First-principles data

Compound; Symmetry; Method; Heat of formation [eV atom⁻¹]
monoclinic lanthanum gold silicide (La2AuSi2); #12; WC; -0.79